r2SCAN+rVV10 gives a loss peak (mostly the O-H stretch of OH bonded to Hf; the higher in wavenumber of 2 such) in the infrared difference spectrum (after less before, reacting groups only, field normal to the surface, 20 cm-1 line width) of the step Hf-O-H* + Ti(OMe)4 → Hf-O-Ti(OMe)3* + MeOH (earlier: HfCl4 binds at O-H and loses Cl as HCl, then H2O replaces the grafted group's Cl with OH, releasing HCl (three times)) on hydroxylated α-cristobalite SiO2(101) (single silanols, 4.9 OH/nm²) (1.6 nm² cell) (remark: such values missed their lab check in r2SCAN+rVV10; the product may have lower forms) a harm. freq. of 3928 cm⁻¹.